Calculated properties

When CH2CHCCH on Mo(321) is calculated with rev-vdW-DF2 (remark: this method missed its lab check on binding energies), the harmonic-oscillator adsorption free energy at 10 Pa, 200 °C is -3.60 eV, the harmonic-oscillator adsorption free energy at 10 Pa, 300 °C is -3.29 eV and the harmonic-oscillator adsorption free energy at 10 Pa, 400 °C is -2.98 eV.
We ran RPBE//rev-vdW-DF2 on RuOF on Ru(0001) (remark: the same calculation in rev-vdW-DF2 missed its lab check on binding energies) and found that its harmonic-oscillator adsorption free energy at 10 Pa, 200 °C is -2.57 eV, its harmonic-oscillator adsorption free energy at 10 Pa, 300 °C is -2.29 eV and its harmonic-oscillator adsorption free energy at 10 Pa, 400 °C is -2.03 eV.
When SiF3N(CH3)2 adsorbed on Si-terminated tetragonal MoSi2(112) is calculated with r2SCAN+rVV10//rev-vdW-DF2 (remark: the same calculation in rev-vdW-DF2 missed its lab check on binding energies), the harmonic-oscillator adsorption free energy at 10 Pa, 200 °C is 0.43 eV, the harmonic-oscillator adsorption free energy at 10 Pa, 300 °C is 0.71 eV and the harmonic-oscillator adsorption free energy at 10 Pa, 400 °C is 0.98 eV.